Calculated properties

At the HSE06 level, ScInN2 (P3m1) (under biaxial strain of +3.6% in the (0001) plane, other dimensions fixed) shows a computed smallest direct gap of 2.204 eV.